Task: estimate the HSE06 result for the vacancy–S complex (V(B)–S(N)) in cubic boron nitride (charge +1, spin 1/2, about Cs symmetry, nucleus: B with 3 N at 1.53 to 1.55 Å and 1 S at 1.89 Å, 3.08 Å from the atom with the most spin) (remark: may be spin-contaminated; in a test radical the isotropic part was over 25% off the all-electron value).
Answer: principal ¹¹B hyperfine coupling constant of smallest magnitude -16.4 MHz, intermediate-magnitude principal value of A(¹¹B) -17.5 MHz, ¹¹B principal hyperfine component Azz (largest in magnitude) -31.5 MHz and core spin-polarisation contribution to the ¹¹B Fermi contact term 5.96 MHz